Crystal & Case & Functional & Remark & Result \\
\hline
the gas-phase dissociative ionization e⁻ + VO2(OH) → VO2⁺ + OH + 2 e⁻ & - & ωB97M-V//ωB97X-D3(BJ) & not checked against measurements & thermodynamic threshold energy at 0 K 13.23 eV \\
the reaction RhCl(CO)2* → RhCl(CO)* + CO* on Rh(111) precovered with 9.9 Si per nm² & 1.01 nm² cell & harmonic transition-state theory on rev-vdW-DF2 & this method missed its lab check on clean surfaces' barriers; may be too fast, as any rise to the separated fragments isn't counted & log10 of the reaction probability per gas-surface collision at 300 °C 0.0 \\
Al$_{0.67}$Sc$_{0.33}$N:Ca,O (layered hexagonal, planarity enforced, Ca = 8.33% of cations, O = 8.33% of anions) & zero stress, one Al$_{28}$Sc$_{16}$Ca$_{4}$N$_{44}$O$_{4}$ special quasirandom structure (SQS) & r2SCAN+rVV10 & - & cell volume normalised by the number of cation sites 22.81 Å^3; c/a axial ratio 1.258 \\
a-Al$_{2}$O$_{3}$ (7.2 OH nm⁻²) with adsorbed Mo(C$_{6}$H$_{6}$) formed from Mo(C$_{6}$H$_{6}$)$_{2}$ by release of C$_{6}$H$_{6}$ & reaction Mo(C6H6)* + H2 → Mo(H2)* + C6H6 (with the co-reactant's H-H bond parted), simulation cell cross-section 1.11 nm² & r2SCAN+rVV10 & not checked against measurements; a higher saddle may lie on the way; a lower path may exist; a spin crossing wasn't calculated; one patch of a glass that a learned potential made; the precursor's own reaction is doubtful; the products lie above the transition state; the slab has a lower form & activation energy E$_{a}$ referenced to the adsorbed state 0.65 eV; TS energy relative to separated reactants 0.25 eV \\